Computed values

TaNbMo2Al12 [Pmmm, No. 47]
functional: PBEsol
heat of formation: -0.3 eV atom⁻¹

SnGeSeTe [Pmn21, No. 31]
functional: LDA
remark: doubtful: it includes the strain energy of another functional's geometry
heat of formation: -0.2 eV atom⁻¹